Computed values

## BaCuTiO4 in I4mm, at 8 GPa
LDA+U results
calculated bandgap: 0.00 eV